F on N's site with added H near the interface of Al2O3 on GaN(0001), 0.4 Å into the GaN from interface 1, the Ga face, (0001), of GaN against Al2O3
functional: HSE06
remark: one site in one model; a metastable level; this method missed its lab check
+3/+2 CTL relative to the GaN VBM: 2.32 eV
+2/+1 CTL relative to the GaN VBM: 0.93 eV